Zr(CH3O)(MeCp) adsorbed on Si-terminated ZrSi2(021) (axes c < a < b)
functional: rev-vdW-DF2
nearest surface Si distance from adsorbate Zr: 2.61 angstrom
shortest bond from adsorbate Zr to surface Zr: 3.23 angstrom
nearest surface Zr distance from adsorbate O: 2.25 angstrom
max. Zr-C bond length (adsorbate): 2.56 angstrom
maximum C-C bond length within the adsorbate: 1.50 angstrom
intra-adsorbate Zr–O bond length: 2.10 angstrom